First-principles data

Calculations on the reaction Sb(CH3)3(g) → Sb(CH3)2* + CH3* (dissociative adsorption) at neighbouring atoms of two dimers in one row (bare Si and bare Si) on otherwise H-covered Si(001)-2×1 (2.36 nm² cell) with HSE06-D3(BJ)//r2SCAN+rVV10 (remark: r2SCAN+rVV10 missed its lab check on barriers) yield an activation barrier relative to the adsorbed state of 1.51 eV, a transition-state energy relative to the separated reactants of -0.24 eV and a reverse reaction barrier of 3.04 eV. With HSE06-D3(BJ)//r2SCAN+rVV10 with a CCSD(T) cluster correction, we obtain for the etch step (*O)SiF3 + CF3(g) → *O• + SiF3(CF3)(g) (CF3• breaking the last Si-O back bond, from the Si side; once the site has reacted with 2 HF) on amorphous SiO2 with 4.1 F per nm² (at a site where one Si atom starts bonded to F at 1.56, F at 1.57, F at 1.57, O at 1.60 Å, 1.45 nm² cell) (remark: this method missed its lab check on barriers; a lower path may exist; one patch of a glass that a learned potential made; one site of one small amorphous model; semilocal DFT tends to lower or remove radicals' barriers; the surface is metastable, as it has a lower form) an activation barrier relative to the adsorbed state of 3.64 eV and a transition-state energy relative to the separated reactants of 3.51 eV.